Simulation summary

amorphous Al2O3 with 7.2 OH groups/nm², surface Al atom (bonded to 4 O, and to O of the adsorbate; 1.6 Å below the adsorbate-free surface's top heavy atom) beside intact adsorbed Hf(OMe)4, adsorbed at an areal density of 0.90/nm² | r2SCAN+rVV10 (remark: one small patch, and a learned potential made the glass; the surface is metastable, as it has a lower form; partly dissociated, with a bond stretched by over 18%; a bond of the surface opens) | Al-O bond length (min): 1.83 Å | max. Al-O bond distance: 1.89 Å | surface–adsorbate Al–O bond length: 1.78 Å